Computed values

| formula | system | method | remark | reaction energy for separately adsorbed reactants and products [eV] |
|---|---|---|---|---|
| reaction Mo((CH3)3CN)2Cl* + Al(CH3)3Cl* → Mo((CH3)3CN)2(CH3)Cl* + Al(CH3)2Cl* on Mo(110) | - | RPBE//rev-vdW-DF2 | this method puts whole depositions too far uphill; a pose with a barely broken bond is lower; a ligand is bound by another atom than usual | -0.10 |
| reaction CH4* → CH3* + H* on Al-terminated γ-TiAl(110) precovered with 4.4 Al(CH3) per nm² | surface cell area 1.37 nm² | r²SCAN+rVV10//rev-vdW-DF2 | not checked against measurements; the slab's lower magnetic state isn't used | 0.63 |